Computed values

With r2SCAN, we obtain for a free-standing (100) slab, 2.87 nm thick, of ScAl (Pm$\bar{3}$m, No. 221) (17-atomic-layer slab, Al termination on both surfaces, 300 K, current ∥ [010]) (remark: not checked against measurements) a ballistic-limit G/W (chemical potential shift Δμ = -0.2 eV) of 14.7 G₀/nm, a ballistic-limit G/W (chemical potential shift Δμ = -0.1 eV) of 14.2 G₀/nm, a ballistic-limit G/W (chemical potential shift Δμ = +0.1 eV) of 13.1 G₀/nm and a ballistic-limit G/W (chemical potential shift Δμ = +0.2 eV) of 13.3 G₀/nm.
With r2SCAN+rVV10 + transition-state theory with a kT/h prefactor, we obtain for a regular silicon–oxygen bond near the interface of monoclinic HfO$_{2}$(001) on amorphous SiO$_{2}$ (0.6 Å into the amorphous SiO2 from interface 1, total charge 0, reaction: Si-O + NH3 → Si-NH2 + H-O) (remark: one path at one site in one model; the bonds that change differ from those named; more than one step, with one saddle converged; not checked against measurements) a log10(k$_{f}$/s⁻¹) with zero-point energy correction at 125 °C of -5.5, a log10(k$_{f}$/s⁻¹) with zero-point energy correction at 400 °C of 2.2, a log10 of the ZPE-corrected reverse rate constant in s⁻¹ at 125 °C of -1.8 and a log10 of the ZPE-corrected reverse rate constant in s⁻¹ at 400 °C of 4.4.
Calculations on the protonolysis reaction ReF$_{6}$ + CH$_{3}$CH(CH$_{3}$)OH → Re(CH$_{3}$CH(CH$_{3}$)O)F$_{5}$ + HF in the gas phase with ωB97M-V//ωB97X-D3(BJ) (remark: this method missed its lab check on transition metals' reaction enthalpies; strong spin-orbit coupling is left out) yield a ΔH$_{rxn}$ at 298 K of -56.0 kJ/mol, a ΔG of reaction at 100 °C and 1 bar of -46.8 kJ/mol, a ΔG of reaction at 200 °C and 1 bar of -43.8 kJ/mol, a ΔG of reaction at 300 °C and 1 bar of -40.8 kJ/mol and a ΔG of reaction at 400 °C and 1 bar of -37.8 kJ/mol.
With r2SCAN ΔSCF on r2SCAN+rVV10 geometries, we obtain for a C atom (in C9H16HfN2; bonded to 2 H, N and Hf) of the adsorbed product of the step O-Hf(C5H5)(NMe2)2* + O → O-Hf(C5H5)(NMe2)(NMeCH2)* + OH (earlier: HfCp(NMe2)3 binds at O-H and loses NMe2 as HNMe2) on hydroxylated ($\bar{1}$11) face of monoclinic-phase HfO$_{2}$ bearing 2.3 terminal and 2.3 bridging OH groups per square nanometer (at a coverage of 0.76/nm²) (remark: not checked against measurements; the product may have lower forms) a XPS C 1s chemical shift referenced to C bonded to 3 H and one N in gaseous tris(dimethylamido)cyclopentadienylhafnium of -1.20 eV, an initial-state shift ΔE$_{init}$(C 1s) relative to C bonded to 3 H and N in a free CpHf(NMe2)3 molecule of 0.76 eV and a final-state contribution to the C 1s core-level shift relative to C bonded to 3 H and N in gas-phase HfCp(NMe2)3 of -1.96 eV.
With r2SCAN, we obtain for Mg in the Cu (fcc) Σ7 (111) twist grain boundary (on Cu sites, solute coverage 0.86 atoms/nm²) (remark: the solute changed the boundary's structure) a d$_{min}$(Mg-Cu) of 2.40 angstrom, a Bader partial charge on the Mg solute of 1.59 e and a change in grain boundary normal expansion with respect to the clean boundary of 0.03 angstrom.
Calculations on an O atom (in C5H2F6O2; bonded to C, and to Ge of the surface; accepting an H bond from O) of reacted hexafluoroacetylacetone (enol) (turned into C5H3F6O3 (with OH from the slab, on Ge)) on Ge(100)-(2×1) slab with one OH at the same end of every dimer in a row and one H at the opposite end (at a coverage of 0.78/nm²) with r2SCAN ΔSCF on r2SCAN+rVV10 geometries (remark: its lab check passed, but had no case like this; other products may be lower) yield an E$_{B}$(O 1s) (adsorbate-free surface E$_{vac}$ = 0, calibrated to one experimental line) of 536.31 eV.
Calculations on the elementary step CH$_{3}$CH$_{2}$CH$_{2}$CH* + * → CH$_{3}$CH$_{2}$CH$_{2}$C* + H* on Pt(111) with RPBE//rev-vdW-DF2 yield a transition-state energy relative to the adsorbed reactant of 0.28 eV.
With PBEsol on HSE06 geometries, we obtain for the ($\mathrm{La_{Hf}}$–$\mathrm{H_{i}}$) defect complex in ordered Hf$_{0.5}$Zr$_{0.5}$O$_{2}$ (Pc, No. 7) (polar orthorhombic phase, Hf and Zr in alternate (001) planes, charge -1, spin 1/2, about C1 symmetry, nucleus: Zr with 7 O at 2.07 to 2.30 Å, with the most spin) (remark: this charge is never the stable one) an atomic spin population (Voronoi partitioning) of 0.258 electrons.
With r2SCAN molecular dynamics, we obtain for the recoil ejection of Zr from the surface of fluorinated monoclinic ZrO$_{2}$(001) with a bridging-F coverage of 7.5 nm⁻² (kick along the outward normal to the Zr atom, which has 4 Zr-O and 2 Zr-F bonds to the surface and lies 1.14 Å below the highest atom, 1.07 nm² cell at 0 K, one trajectory after a recoil of 13.94 eV, the departing fragment being the kicked atoms with any ligands that hung on them, less any that have broken away) an E$_{kin}$,n of the outgoing fragment at 141.26 fs of 0.32 eV, an E$_{kin}$,n of the outgoing fragment at 186.18 fs of 1.11 eV and an E$_{kin}$,n of the outgoing fragment at 235.54 fs of 0.61 eV.
With HSE06, we obtain for the ($\mathrm{Be_{B}}$–$\mathrm{v_{B}}$) defect complex in hexagonal boron nitride (at the measured lattice, charge -1, spin 1/2, about C1 symmetry, nucleus: Be with 3 N at 1.58 to 1.75 Å, part of the defect, 2.77 Å from the atom with the most spin) a smallest-magnitude principal ⁹Be hyperfine value of 0.34 MHz, an intermediate-magnitude principal ⁹Be hyperfine value of 0.75 MHz and a ⁹Be hyperfine eigenvalue with the largest magnitude of -0.83 MHz.
Calculations on interstitial H near the SiO$_{2}$/Ge(001) interface (amorphous SiO$_{2}$ layer, 5.6 Å away from interface 2, bonded to 1 oxygen when the charge is +1 and to 1 silicon when it is -1) with HISS (remark: one site in one model; shallow levels aren't counted; its depth differs with its charge) yield an equilibrium charge state for any Fermi level position in the Ge gap of 1 e.
With r2SCAN+rVV10, we obtain for a gain peak (mostly the Si-H stretch of SiH bonded to three Si) in the infrared difference spectrum (after less before, reacting groups only, field normal to the surface, 20 cm-1 line width) of the step SiHCl3(g) → SiHCl2* + Cl* (at two bonded surface atoms (bare Ge and bare Ge)) on otherwise H-covered Si(110) (1.3 nm² cell) (remark: the product may have lower forms) a harmonic vibrational wavenumber ν̃ of 2185 cm-1.
With r2SCAN+rVV10, we obtain for the etch step (*N)SiF3 + SF4(g) → *N(SF3) + SiF4(g) (SF4 breaking the last Si-N back bond; once the site has reacted with 2 HF; the site also has a dative bond) on NH$_{2}$/NH-terminated β-Si$_{3}$N$_{4}$(0001) (6.0 NH$_{2}$/nm², 6.0 NH/nm²) (periodic slab with a lateral area of 1.50 nm²) (remark: other bonds change too; the reference surface relaxed to a lower form) an E$_{HOMO}$ − E$_{vac}$ of the slab (after the step, any gaseous product desorbed) of -5.00 eV, an E$_{LUMO}$ − E$_{vac}$ of the slab (after the step, any gaseous product desorbed) of -2.64 eV and an outward surface dipole change per cell from before to after the step, with any gas-phase product removed of -0.01 e Å.
With HSE06 ΔSCF on r2SCAN geometries, we obtain for C on Si's site next to S on C's site in 4H-SiC (P63mc) (4H polytype, charge 0, on the C site with 4 Si at 1.88 to 1.90 Å and the Si site with 4 C at 1.88 to 1.89 Å, atom: C with 3 C at 1.62 Å, part of the defect) (remark: such values missed their lab check) a C 1s core-level shift with respect to the site-averaged pristine bulk value of 1.18 eV.
With r2SCAN, we obtain for rhenium interstitial in amorphous TaN (largest-void insertion with ionic relaxation, mean of the per-site values) (remark: this method missed its lab check; a learned potential made the glass; the glass settled further at some sites; an estimate, as the glass settled further at some sites; single hops understate the barrier to diffusion) an E$_{sol}$(TS) of the lowest-barrier hop, ref. bulk Re of 3.52 eV.
With PBEsol on HSE06 geometries, we obtain for the ($\mathrm{C_{P}}$–$\mathrm{Cd_{In}}$) defect complex in ZB indium phosphide (charge -1, spin 1/2, about C3v symmetry, nucleus: In with 4 P at 2.56 to 2.57 Å, 6.24 Å from the atom with the most spin, mean of 3 alike) (remark: rough, as it's sensitive to the k-mesh; the isotropic part lacks core polarization) a ¹¹⁵In isotropic hyperfine constant of 2.08 MHz and an axial component of the ¹¹⁵In hyperfine tensor, (A∥ − a$_{iso}$)/2 of 2.69 MHz.